DFT results

Calculations on tetragonal Nb4TaAlMo2 [P4/mmm] with PET-OMat-S (machine-learned potential) yield an energy relative to the composition-weighted average of Nb2AlMo and Nb2TaMo in their Fm-3m forms of -30.30 meV per atom.